[DFT-r2SCAN] lanthanum disilicate (La2Si2O7) (space group P1), at 600 K: median mean free path (MFP) of heat-conducting phonons = 5.5 nm, median vg (heat carriers) = 2.8 km/s, median heat-carrier lifetime = 1.9 ps
[DFT-r2SCAN] NbPt3 (space group Pmmn), at 300 K: median mean free path (MFP) of heat-conducting phonons = 16 nm, median vg (heat carriers) = 2.0 km/s, median heat-carrier lifetime = 7.9 ps
[DFT-r2SCAN] Gd2OS2 (space group P21/c), at 600 K: median mean free path (MFP) of heat-conducting phonons = 20 nm, median vg (heat carriers) = 2.3 km/s, median heat-carrier lifetime = 7.4 ps
[r2SCAN+U] Co2O5P (space group C2/c), at 300 K: median mean free path (MFP) of heat-conducting phonons = 19 nm, median vg (heat carriers) = 3.5 km/s, median heat-carrier lifetime = 5.7 ps